Ti2Pt2InSb (I-42d), +1.2% biaxial strain in the (001) plane / hybrid DFT (HSE06) / (001) out-of-plane strain -1.249 %
PuIn<sub>3</sub> (P4/mmm, tetragonal), +0.8% biaxial strain in the (001) plane / DFT-PBEsol (remark: not the ground state) / (001) out-of-plane strain -0.730 %
CoPt<sub>2</sub> (I4/mmm, tetragonal), +1% biaxial strain in the (001) plane / DFT-PBEsol / (001) out-of-plane strain -1.099 %
Sc<sub>5</sub>IrIn<sub>4</sub> (P4/mmm, tetragonal), +1% biaxial strain in the (001) plane / DFT (r2SCAN) / (001) out-of-plane strain -1.260 %
SrPtCuGa<sub>2</sub> (P4/nmm, tetragonal), +0.5% biaxial strain in the (001) plane / DFT (r2SCAN) / (001) out-of-plane strain -0.767 %
MnIrPt6 (I4/mmm), +1.2% biaxial strain in the (001) plane / DFT (r2SCAN) / (001) out-of-plane strain -1.411 %
CoB (I41/amd), -1% biaxial strain in the (001) plane / DFT (r2SCAN) / (001) out-of-plane strain 0.816 %
MnNi<sub>2</sub>As (P4/mmm, tetragonal), -0.8% biaxial strain in the (001) plane / DFT-PBEsol / (001) out-of-plane strain 0.758 %